Computed values

Crystal & Symmetry & System & Method & Remark & Result \\
\hline
trirutile-type MgBi2O6 & - & Sb replacing Bi, 1/8 substitution & DFT-PBEsol & - & ΔE_sub -2.14 eV \\
hexagonal Y2MnGa3 & P63/mmc & Cu replacing Mn, doped with 25% copper & DFT-r2SCAN & - & lattice parameter a 5.564 Å; lattice constant c 8.587 Å; mean distance between the dopant and its 6 nearest neighbours 2.658 Å; relative change in volume per atom -1.119 % \\
tetragonal WPt6Cu & P4/mmm & - & HSEsol & - & density of states within about 0.4 eV of the Fermi energy 0.451 states/eV per atom \\
Y2Ni3TlGe4 & P-4m2 & - & HSE12 & - & density of states within about 0.4 eV of the Fermi energy 0.270 states/eV per atom \\
Ta2TiO6 & P42/mnm & - & DFT-PBEsol & doubtful & C44 93.46 GPa; Poisson's ratio νH in the Hill approximation 0.318; polycrystalline longitudinal sound velocity 6.341 km/s; isotropic aggregate VS 3.273 km/s; Debye temperature ΘD from the average sound velocity 485.9 K \\
(100) monoclinic Ta6Nb5 surface & C2/m & 17.6 Å thick film & DFT-r2SCAN & - & γ_surf 2.66 J m-2 \\
(100) monoclinic CoNi2Au3Sn6 surface & C2/m & 12.7 Å thick film & DFT-HSE06 & - & density of states within about 0.2 eV of the Fermi energy 0.434 states/eV per atom \\
tetragonal antiperovskite Li2HOCl & - & - & DFT (LDA) & - & volume 10.5 A^3/atom \\
(100) monoclinic Hf2Nb3TiC6 surface & C2/m & 4.8 Å thick film & r2SCAN+SOC & doubtful: it includes the strain energy of another functional's geometry & γ_surf 3.70 J m-2 \\
2H-NbSe2 & P63/mmc & - & DFT-HSE06 & - & density of states within about 0.4 eV of the Fermi energy 0.620 states/eV per atom \\
Ti6C3S2 & C2/m & - & BLYP & - & density of states within about 0.4 eV of the Fermi energy 0.581 states/eV per atom \\
cubic Hf4Co7Ge6 & Im-3m & Ni replacing Co (6-fold site), doped with 7.14% nickel & DFT-r2SCAN & - & lattice parameter a 7.791 Å; mean distance between the dopant and its 6 nearest neighbours 2.500 Å; relative change in volume per atom 0.438 % \\
HfTaNb2S8 & - & N replacing S (next to 2 Nb and 1 Ta) in a sheet, 1/24 substitution & DFT-r2SCAN & - & ΔE_sub 0.45 eV \\
orthorhombic Y2PtPd5 & Pbam & - & HISS & - & density of states within about 0.4 eV of the Fermi energy 0.243 states/eV per atom \\
(11-20) rhombohedral SrAg2Zn surface & R3m & 9.1 Å thick film & DFT-r2SCAN & - & γ_surf 0.77 J m-2 \\
tetragonal Ag2Bi2O2SSe & P4mm & P replacing S, 1/4 substitution & rVV10 & doubtful: the moment doesn't fit the electron count, so bands are partly filled on this k-mesh & total magnetic moment per cell 0.625 μB; highest spin magnetic moment among all atomic sites 0.177 μB \\
Ba2SrCl6 & P-62m & Se substituting for Cl (12-fold site), 1 in 36 & DFT-HSE06 & - & ΔE_sub 3.35 eV \\
CaO4Cl2 & - & neutral vacancy on the Ca sublattice in a sheet, 28-site supercell & DFT-PBEsol & - & total magnetic moment per cell 2 μB; highest spin magnetic moment among all atomic sites 0.074 μB \\
(11-20) rhombohedral CsEuS2 surface & R-3m & 8.3 Å thick film & DFT-PBEsol & - & electron affinity 3.94 eV \\
monoclinic Mg5RhCu & C2/m & - & DFT-HSE06 & - & volume 19.2 A^3/atom \\
Pd12Au3Sb & P4/mmm & neutral Pd vacancy (site 4 of 5), 32-atom cell, from the pure elements & SevenNet-l3i5 (machine-learned potential) & - & defect formation enthalpy ΔHf 0.98 eV \\
trigonal SrMg2F6 & P-31m & - & TASK & - & calculated band gap 11.01 eV \\
tetragonal Ag2CuSbTe4 & I-42m & Mg replacing Cu, 1/5 substitution & DFT-PBEsol & - & density of states within about 0.4 eV of the Fermi energy 0.444 states/eV per atom \\
orthorhombic PbSi2Ge2O9 & Ama2 & - & DFT-PBEsol & - & formation energy per atom -2.12 eV/atom \\